First-principles data

compound  system  theory  remark  log10 of the defect's diffusivity in cm²/s (at 100 °C, Fermi level at the conduction band minimum, with trapping at charge -1)  log10 of the defect's diffusivity in cm²/s (at 200 °C, Fermi level at the conduction band minimum, with trapping at charge -1)  log10 of the defect's diffusivity in cm²/s (at 300 °C, Fermi level at the conduction band minimum, with trapping at charge -1)  log10 of the defect's diffusivity in cm²/s (at 400 °C, Fermi level at the conduction band minimum, with trapping at charge -1)
H interstitial in low-density amorphous InGaZnO₄ (5.53 g/cm³)  averaged over samples  HISS + transition-state theory with r2SCAN prefactors  a learned potential made the glass; the activation energy is too high, to judge by measurements  -20.4  -16.4  -13.8  -12.0